According to r2SCAN, SrTi2ZrO6 in P4/mmm (at 8 GPa) (remark: doubtful) has a maximum spin magnetic moment on a single atom of 0.000 μB. At the PBE level, orthorhombic ordered K$_{0.5}$Rb$_{1.5}$NiO$_2$ in Amm2 shows a maximum spin magnetic moment on a single atom of 1.181 μB. According to PBE+U, LiLuCrO4 in P4/nmm has a maximum spin magnetic moment on a single atom of 2.260 μB. At the PBE level, rhombohedral SrBiFeMnO$_6$ in R3 (-3% uniaxial deformation along [0001]) shows a maximum spin magnetic moment on a single atom of 3.812 μB, a strain energy per atom of 6.652 meV atom⁻¹ and a σ (uniaxial, tension positive) of -5.694 GPa.